First-principles data

According to PBE+D3(BJ), Pb2SiGeC4 (#156) (superlattice with 1/1 periodicity) has a conduction-band effective mass of 0.07 m_e.

At the PBE+D3(BJ) level, an ultrathin sheet of AsSbSe2Te shows an enthalpy of formation of -0.04 eV/atom.

According to MACE-MPA-0 (machine-learned potential), CuGeO2 (#156) has an enthalpy of formation of -0.81 eV/atom.

At the rSCAN level, MoTiSi2 (#187) shows a calculated band gap of 0.00 eV.

At the PBEsol+D3 level, an ultrathin sheet of InTe shows an electron affinity of 3.96 eV.

According to GFN1-xTB (tight binding), ordered GaAs0.5P0.5 (#115) (superlattice with 3/3 periodicity) has a Debye temperature from elastic constants of 315.2 K.

According to PBEsol, InAlB2Sb4 (#115) (superlattice with 2/2 periodicity) has an atomic volume of 24.4 Å3/atom.

At the PBEsol level, Sn2Cu2AuAg (#107) (superlattice with 1/1 periodicity) shows an enthalpy of formation of -0.05 eV/atom.

At the PBE level, CdSnCs2I6 (#83) shows a unit cell dimension a of 8.525 Å, a unit cell dimension c of 6.353 Å, a volumetric mass density of 4.526 g/cm^3, a mean nearest-neighbour (NN) spacing of 3.243 Å and a mean bond length at the Cs site for 8-fold coordination of 4.117 Å.

At the SCAN level, ZnCdSSe (#156) (remark: doubtful: it includes the strain energy of another functional's geometry) shows an enthalpy of formation of -0.78 eV/atom.

At the TPSS level, ordered PtGe0.5Si0.5 (#26) shows an atomic volume of 15.8 Å3/atom.

According to PBE+D3(BJ), an ultrathin sheet of WS2 (two monolayers stacked with a 180° twist, sulfur above sulfur) has an electron affinity of 3.85 eV.

According to PBEsol, ordered NbMo1.5W1.5 (#166) (superlattice with 2/2 periodicity) has a density of states N(E) averaged over approximately EF ± 0.4 eV of 0.464 states/eV per atom.

According to PW91, Fe2Ru (#69) has a density of states N(E) averaged over approximately EF ± 0.4 eV of 1.113 states/eV per atom, a DOS spin polarization near EF of 8.33 % and a maximum local spin moment of 2.564 μ_B.

At the PBEsol level, Ti2LaKO6 (#25) (remark: doubtful) shows a conduction-band effective mass of 0.60 m_e.

According to r2SCAN, CoNiGeSi (Pmm2) has a unit cell dimension a of 2.983 Å, a cell length b of 3.358 Å, a unit cell dimension c of 4.747 Å, a volumetric mass density of 7.626 g/cm^3, a mean nearest-neighbour (NN) spacing of 2.349 Å and a mean bond length at the Co site for 12-fold coordination of 2.598 Å.